First-principles data

Within DFT (PBE), the (110) facet of CuZnSn (Fmmm) (9.1 Å thick layer) is found to have an average nearest-neighbor distance of 2.586 Å, a geometric slab thickness excluding atomic radii of 8.350 Å and a minimum interatomic distance of 2.451 Å. Within r2SCAN meta-GGA, the (110) surface of NaNO2 (Imm2) (6.1 Å film) is found to have an average nearest-neighbor distance of 1.539 Å, a geometric slab thickness excluding atomic radii of 3.944 Å and a minimum interatomic distance of 1.256 Å. A free-standing 2D crystal of MnReS₄ (P1̄) (1-layer-thick film) was studied in PBE+D3(BJ), where its average nearest-neighbor distance equals 2.286 Å, its separation of the outermost nuclei along the surface normal equals 3.326 Å, its a equals 6.213 Å and its cell parameter along the b axis equals 6.330 Å. Within DFT (PBEsol), the (100) facet of ordered W₀.₅Mo₀.₅ (Cmmm) (6.3 Å thick layer) is found to have an average nearest-neighbor distance of 2.591 Å, a geometric slab thickness excluding atomic radii of 4.399 Å and a minimum interatomic distance of 2.590 Å. The (11-20) surface of MnSb (P63/mmc) (6.0 Å film) was studied in DFT (PBEsol), where its average nearest-neighbor distance equals 2.657 Å, its geometric slab thickness excluding atomic radii equals 4.101 Å and its minimum interatomic distance equals 2.628 Å. The (001) facet of ZrNi₄As₂ (P4₂/mnm) (5.6 Å thick layer) was studied in DFT (PBEsol), where its average nearest-neighbor distance equals 2.358 Å, its geometric slab thickness excluding atomic radii equals 4.028 Å and its minimum interatomic distance equals 2.258 Å. The (110) facet of white tin (Sn) (12.6 Å thick layer) was studied in DFT (PBE), where its average nearest-neighbor distance equals 3.050 Å, its geometric slab thickness excluding atomic radii equals 10.52 Å and its minimum interatomic distance equals 3.028 Å. Within DFT (PBE), the (100) facet of ZrTiCoSi₂ (I4̄m2) (3.8 Å thick layer) is found to have an average nearest-neighbor distance of 2.435 Å, a geometric slab thickness excluding atomic radii of 3.275 Å and a minimum interatomic distance of 2.309 Å.